Simulation summary

CaAu2As2 [I4/mmm, no. 139] was studied in DFT-r2SCAN, where its electronic density of states near the Fermi level (within about 0.2 eV) equals 0.306 states/eV per atom, its polarization-averaged intraband plasma energy equals 4.180 eV, its Drude ħω_p (ab-plane component) equals 3.377 eV, its c-axis unscreened plasma energy equals 5.440 eV, its direction-averaged ρλ equals 20.19 10⁻¹⁶ Ω m² and its basal-plane ρλ equals 29.34 10⁻¹⁶ Ω m².

Within DFT-PBEsol, HfZr2Cu [P4/mmm, no. 123] (in the HfZr2Ag lattice) is found to have an electronic density of states near the Fermi level (within about 0.2 eV) of 0.806 states/eV per atom, an average v_F of 2.588 10⁵ m/s, a direction-averaged ρλ of 22.22 10⁻¹⁶ Ω m² and a basal-plane ρλ of 19.83 10⁻¹⁶ Ω m².

Within AM05, TiPtAuCu [I-4m2] is found to have an electronic density of states near the Fermi level (within about 0.2 eV) of 0.797 states/eV per atom and an average v_F of 1.638 10⁵ m/s.

Within HLE17, CoW [Pm-3m, no. 221] (in the CoFe lattice) is found to have an electronic density of states near the Fermi level (within about 0.2 eV) of 0.869 states/eV per atom, a spin polarization ratio near the Fermi energy of -7.11 % and a maximum site-projected spin moment of 1.526 μ_B.